First-principles data

| Formula | Space group | System | Theory | Remark | Result |
|---|---|---|---|---|---|
| (11-20)-oriented CdSnSb2 surface | R3m, no. 160 | 9.3 Å slab | GGA-PBEsol | doubtful: the gap is so narrow that the bands may be crossed or inverted | calculated min. direct gap 0.302 eV |
| CaLa2RuO6 | R-3, no. 148 | - | r²SCAN | - | maximum local spin moment 1.552 μB |
| ordered In0.75Al0.25N | P3m1, no. 156 | Zn_Al, 1 out of 4 | HSE | doubtful | net μ_spin per cell 0.000 μB; maximum local spin moment 0.000 μB |
| (010)-oriented ordered CdS0.5Se0.25Te0.25 surface | Cm, no. 8 | 4.3 Å slab | PET-OMat-S+D3(BJ) (machine-learned potential) | - | γ_surf 0.37 J/m² |
| ordered W0.5Mo0.5Te2 | Pmn21, no. 31 | 2D slab, 2-layer slab | PBE+D3(BJ) | - | N(E) within ~0.2 eV of E_F 0.236 states/eV per atom |
| ordered InGa0.5Al0.5O3 | R3, no. 146 | - | PBE0@PBE | - | calculated energy band gap 4.50 eV |
| BaSrZrRuO6 | Pmmm, no. 47 | - | WC | - | magnetization M 0.14 Bohr magnetons per atom |
| Bi3SbTe6 | - | V_Te^0 (site 1 of 6) in a sheet, 20-atom cell, chemical potentials of the pure elements | PBEsol+D3(BJ) | doubtful: it includes the strain energy of another functional's geometry | defect formation energy 1.43 eV |
| GeHfSn2Si2N8 | Pm, no. 6 | - | PET-OMat-S (machine-learned potential) | - | transverse acoustic velocity v_T in polycrystalline form 2.990 km s⁻¹; Debye temperature from elastic wave velocities 415.6 K |
| Na2HPO4 | P21 | Cl substituting for O (site 4 of 4), 1 in 16 | r²SCAN | - | net μ_spin per cell 0.999 μB; maximum local spin moment 0.269 μB |
| Ga2AlAs3 | P1, no. 1 | Mg_Al (site 1 of 2), 1 out of 4 | optB88-vdW | doubtful: it includes the strain energy of another functional's geometry | substitutional energy 0.76 eV |
| (0001)-oriented A7 Sb surface | - | 7.4 Å slab | LDA (VWN) | doubtful: it includes the strain energy of another functional's geometry | γ_surf 0.35 J/m² |
| ordered AlP0.2As0.8 | Cm, no. 8 | - | GGA-PBEsol | - | calculated min. direct gap 1.794 eV |
| Sr2TiNbO6 | I4/m, no. 87 | V_Sr^0, supercell of 30 atoms | GGA-PBE | doubtful: the average over energy may be far from the value at the Fermi level itself, and can even change the other way | N(E) within ~0.4 eV of E_F 0.137 states/eV per atom |
| AgInSeS | I212121, no. 24 | - | GGA-PBE | - | atomic volume 27.0 A^3/atom |
| Al4BiAs2Sb | R3m | (11-20) surface, 8.5 Å film | GGA-PBE | - | ionization potential (IP) 4.82 eV |